Simulation summary

| compound | space group | system | functional | remark | result |
|---|---|---|---|---|---|
| BiScO3 | C2/c | Cl on O's site, site 8f at 0.16 0.46 0.37 | r2SCAN with HSE06 band edges | - | ε(0/1+) − Ev 3.36 eV; Ec − ε(0/1+) 0.53 eV |
| lanthanum zirconium sulfide (La₂ZrS₅) | Pnma, no. 62 | (100) surface, top layer ZrS, then 2 S, from the bulk band edges | r²SCAN | - | ionization potential 5.55 eV |
| CuPdSbS₃ | P2₁2₁2₁, no. 19 | H at an interstitial site | HSE | - | ε(1-/1+) − Ev 1.08 eV; Ec − ε(1-/1+) 0.26 eV |
| SiO2 | P6222 | - | r²SCAN | - | nearest-neighbour Si–O distance 1.61 angstrom |
| TaW₇ intermetallic | P4/mmm, no. 123 | neutral vacancy on the Ta sublattice, tantalum-rich environment | r²SCAN | ends as W on Ta's site beside a vacancy of W | formation energy before geometry optimization 4.78 eV; net magnetic moment change Δμ 0.0 μ_B |
| tungstenite (WS₂) | P6₃/mmc, no. 194 | Ti on the W site | HSE | - | zero-phonon line for hole capture in charge state -2 0.90 eV; E_rel (h⁺ capture at q = -2) 0.02 eV; vertical emission energy for radiative hole capture by the -2 state 0.89 eV; emission linewidth at 300 K for hole capture by the -2 charge state 0.07 eV |
| chalcopyrite CuInTe₂ | - | Cu-on-In antisite defect | r2SCAN+rVV10 with HSE06 band edges | further charges may be stable | number of unpaired electrons per defect of charge -1 1; number of unpaired electrons per defect of charge -2 0.00 |
| Cu2Ga2TeS3 | C2 | (20-1) surface, ending in S over Ga, from the bulk band edges | HSE | - | electron affinity χ 4.03 eV |
| CsCl-type MgRh | Pm-3m | (110) surface, ending in MgRh over MgRh | r²SCAN | - | specific surface energy 1.71 J/m² |
| scandium tantalum carbide (ScTa₄C₄) | I4/m, no. 87 | (310) surface, top layer Ta, then ScTa₂C₄ | r²SCAN | - | specific surface energy 2.08 J/m² |
| dittmarite-type KNiPO₄·H₂O | - | (110) surface, top layer H (out of KH), then O, H, O, K (out of KH) and Ni, from the bulk band edges | r2SCAN+U | - | electron affinity χ 1.75 eV |
| calcium nickel carbide (Ca₄Ni₃C₅) | C2/m, no. 12 | (001) surface, top layer Ca, then C | r²SCAN | - | direction-averaged surface stress (tensile positive) -0.1 N/m |
| DyPS4 | I41/acd | N on S's site, site 32g at 0.07 0.0 0.84, in the growth that favours it most | r2SCAN with HSE06 band edges | - | midgap formation energy 1.50 eV |
| clinopyroxene CaMgGe₂O₆ | - | Mn on the Mg site | HSE | - | ε(1+/2+) − Ev 1.18 eV; Ec − ε(1+/2+) 3.99 eV; ε(0/1+) − Ev 2.50 eV; Ec − ε(0/1+) 2.67 eV |
| tantalum selenide (TaSe₃) | Pmmn, no. 59 | - | r2SCAN+rVV10 | - | E_exfol 19.4 meV/Å²; layer exfoliation energy (ΔE_exf) 67 meV atom⁻¹; exfoliation energy for a more favorable stacking order 25.5 meV/Å²; Fermi-level DOS of the isolated layer 0.35 per eV per atom; work function of the layer 5.70 eV |
| 4H-Ge | - | P at a substitutional site, 4f site at (1/3, 2/3, 0.16), at the chemical potential limit minimizing the defect formation energy | r2SCAN with HSE06 band edges | - | E_form at the VBM (q = +1) 0.24 eV; E_form at the VBM (q = 0) 0.80 eV; E_form at the VBM (q = -1) 1.92 eV |